r²SCAN predicts that an O vacancy in amorphous InGaZnO4 of low density (5.24 g/cm³) (mean over O sites bonded to 2 Ga + 1 Zn) (remark: a learned potential made the glass; not checked against measurements) has an energy relative to the mean O site, charge state +2 of 0.32 eV.
r²SCAN gives amorphous gallium zinc oxide (Ga:Zn = 5:1 in atomic ratio) with interstitial hydrogen (mean of O bonded to 2 Ga and 2 Zn) (remark: a learned potential made the glass; not checked against measurements) an energy relative to the mean O site, charge state +1 of 0.02 eV.
r²SCAN gives O vacancy in amorphous In–Zn–O with a cation ratio In:Zn of 1:2 (mean of O bonded to 1 In and 2 Zn) (remark: a learned potential made the glass; not checked against measurements) an energy relative to the mean O site, charge state +2 of 0.02 eV.
r²SCAN gives oxygen vacancy in amorphous indium–gallium–zinc oxide (In:Ga:Zn atomic ratio 2:1:3) (mean of O bonded to 3 In and 1 Zn) (remark: a learned potential made the glass; not checked against measurements) an energy relative to the mean O site, charge state +2 of -0.08 eV.
r²SCAN predicts that oxygen vacancy in amorphous indium–gallium–zinc oxide (In:Ga:Zn atomic ratio 3:1:2) (mean of O bonded to 1 In and 2 Ga) (remark: a learned potential made the glass; not checked against measurements) has an energy relative to the mean O site, charge state +2 of 0.31 eV.
r²SCAN predicts that an O vacancy in amorphous In-Ga oxide (In:Ga = 2:1) (mean over O sites bonded to 2 In + 2 Ga) (remark: a learned potential made the glass; not checked against measurements) has an energy relative to the mean O site, charge state +2 of -0.10 eV.
r²SCAN gives amorphous indium zinc oxide (In:Zn = 1:1 in atomic ratio) with interstitial hydrogen (mean of O bonded to 3 In and 1 Zn) (remark: a learned potential made the glass; not checked against measurements) an energy relative to the mean O site, charge state +1 of 0.11 eV.
r²SCAN predicts that an O vacancy in amorphous In-Ga-Zn oxide (In:Ga:Zn = 3:2:1) (mean over O sites bonded to 4 In) (remark: a learned potential made the glass; not checked against measurements) has an energy relative to the mean O site, charge state +2 of 0.01 eV.
r²SCAN predicts that interstitial H in amorphous In-Ga oxide (In:Ga = 1:2) (mean over O sites bonded to 2 Ga) (remark: a learned potential made the glass; not checked against measurements) has an energy relative to the mean O site, charge state +1 of -0.52 eV.
r²SCAN predicts that a-In-Ga-Zn-O (In:Ga:Zn = 1:1:4) containing an H_i defect (mean of O bonded to 1 Ga and 3 Zn) (remark: a learned potential made the glass; not checked against measurements) has an energy relative to the mean O site, charge state +1 of 0.19 eV.
r²SCAN predicts that a-In-Ga-Zn-O (In:Ga:Zn = 2:1:2) containing an H_i defect (mean of O bonded to 1 In and 2 Zn) (remark: a learned potential made the glass; not checked against measurements) has an energy relative to the mean O site, charge state +1 of -0.38 eV.
r²SCAN gives a-In-Ga-Zn-O (In:Ga:Zn = 2:3:1) containing an H_i defect (O bonded to In ×2, Ga ×1 and Zn ×1, mean of such sites) (remark: a learned potential made the glass; not checked against measurements) an energy relative to the mean O site, charge state +1 of 0.11 eV.
r²SCAN gives oxygen vacancy in amorphous indium–gallium–zinc oxide (In:Ga:Zn atomic ratio 4:2:3) (mean of O bonded to 2 In and 2 Ga) (remark: a learned potential made the glass; not checked against measurements) an energy relative to the mean O site, charge state +2 of -0.45 eV.
r²SCAN predicts that an O vacancy in amorphous In-Ga oxide (In:Ga = 1:5) (mean over O sites bonded to 1 In + 2 Ga) (remark: a learned potential made the glass; not checked against measurements) has an energy relative to the mean O site, charge state +2 of 0.08 eV.
r²SCAN gives a-In-Ga-Zn-O (In:Ga:Zn = 5:1:6) containing an H_i defect (mean of O bonded to 1 Ga and 2 Zn) (remark: a learned potential made the glass; not checked against measurements) an energy relative to the mean O site, charge state +1 of -0.15 eV.
r²SCAN gives oxygen vacancy in amorphous indium–gallium–zinc oxide (In:Ga:Zn atomic ratio 1:4:1) (mean of O bonded to 1 Ga and 2 Zn) (remark: a learned potential made the glass; not checked against measurements) an energy relative to the mean O site, charge state +2 of -0.19 eV.
r²SCAN gives a-In-Ga-Zn-O (In:Ga:Zn = 1:1:2) containing an H_i defect (O bonded to In ×1, Ga ×1 and Zn ×1, mean of such sites) (remark: a learned potential made the glass; not checked against measurements) an energy relative to the mean O site, charge state +1 of -0.16 eV.
r²SCAN gives interstitial H in amorphous In-Ga-Zn oxide (In:Ga:Zn = 1:2:1) (mean over O sites bonded to 1 In + 1 Ga + 2 Zn) (remark: a learned potential made the glass; not checked against measurements) an energy relative to the mean O site, charge state +1 of -0.05 eV.
r²SCAN gives oxygen vacancy in amorphous indium–gallium–zinc oxide (In:Ga:Zn atomic ratio 3:1:1) (mean of O bonded to 2 In and 1 Ga) (remark: a learned potential made the glass; not checked against measurements) an energy relative to the mean O site, charge state +2 of 0.19 eV.
r²SCAN predicts that a-In-Ga-Zn-O (In:Ga:Zn = 2:2:1) containing an H_i defect (mean of O bonded to 2 In and 2 Zn) (remark: a learned potential made the glass; not checked against measurements) has an energy relative to the mean O site, charge state +1 of -0.07 eV.
r²SCAN gives oxygen vacancy in amorphous indium–gallium–zinc oxide (In:Ga:Zn atomic ratio 10:1:1) (mean of O bonded to 3 In and 1 Ga) (remark: a learned potential made the glass; not checked against measurements) an energy relative to the mean O site, charge state +2 of 0.08 eV.
r²SCAN gives O vacancy in amorphous Ga–Zn–O with a cation ratio Ga:Zn of 2:1 (mean of O bonded to 2 Ga and 2 Zn) (remark: a learned potential made the glass; not checked against measurements) an energy relative to the mean O site, charge state +2 of -0.18 eV.
r²SCAN gives oxygen vacancy in amorphous indium–gallium–zinc oxide (In:Ga:Zn atomic ratio 1:3:2) (mean of O bonded to 1 Ga and 3 Zn) (remark: a learned potential made the glass; not checked against measurements) an energy relative to the mean O site, charge state +2 of -0.21 eV.
r²SCAN gives a-In-Ga-Zn-O (In:Ga:Zn = 1:3:6) containing an H_i defect (mean of O bonded to 2 In and 2 Zn) (remark: a learned potential made the glass; not checked against measurements) an energy relative to the mean O site, charge state +1 of -0.02 eV.